{"formula": "GaN(0001), with NH2 on three in four of the top Ga atoms and NH3 on the rest", "case": "surface Ga atom (bonded to 4 N; 1.9 Å below the surface's top heavy atom; one of 12 alike)", "xc": "r2SCAN ΔSCF on r2SCAN+rVV10 geometries", "remark": "its lab check passed, but had no case like this; the slab has an unscreened polarization field", "final-state (screening) part of the Ga 2p3/2 shift (relative to the substrate's own line) [eV]": 0.17}